DFT results

An ordered substitutional alloy with Se occupying 1/8 of the As sites in gallium(III) arsenide in F-43m (charge-neutral Ga8As7Se cell with F-43m symmetry) was studied in PBEsol, where its mean lattice constant a (of the host's cell) equals 5.704 Å.

An ordered substitutional alloy with O occupying 1/16 of the Ge sites in germanium in Fd-3m (neutral Ge15O supercell, space group Imm2) was studied in PBEsol, where its mean lattice constant a (of the host's cell) equals 5.724 Å, its mean lattice constant b (of the host's cell) equals 5.609 Å, its mean lattice constant c (of the host's cell) equals 5.609 Å and its mean cell angle α (of the host's cell) equals 88.91 degrees.

Within RPBE, an ordered alloy with P on 1 of 16 Ru sites in Ru in P63/mmc (neutral Ru15P cell of symmetry Pm) is found to have a mean lattice constant a (of the host's cell) of 2.727 Å and a mean lattice constant c (of the host's cell) of 4.322 Å.

An ordered substitutional alloy with Re occupying 1/16 of the W sites in tungsten in Im-3m (charge-neutral W15Re cell with Pm-3m symmetry) was studied in r2SCAN, where its mean lattice constant a (of the host's cell) equals 3.162 Å.

An ordered substitutional alloy with Mn occupying 1/16 of the Mo sites in molybdenum in Im-3m (charge-neutral Mo15Mn cell with Pm-3m symmetry) was studied in r2SCAN, where its mean lattice constant a (of the host's cell) equals 3.144 Å and its magnetic moment of Mn equals 3.22 μB.